Simulation summary

compound & symmetry & system & method & remark & result \\
\hline
TaMoN2 & P321 & - & WC & - & N(E) within ~0.4 eV of EF 0.542 states/eV per atom \\
Sn2Pb2CGe3 & Pmm2 & - & MACE-MPA-0 (machine-learned potential) & without LO-TO splitting & highest-frequency Γ mode without LO–TO splitting 362 cm^-1 \\
Be4Se3O & P-43m & +2% uniaxial deformation along [110] & SOGGA11-X & - & calculated E_gap 4.3 eV \\
Bi3AsS3Te3 & Pm & - & rVV10 & doubtful: the gap is so narrow that the bands may be inverted & hole effective mass mh* harmonically averaged over directions 0.201 mₑ \\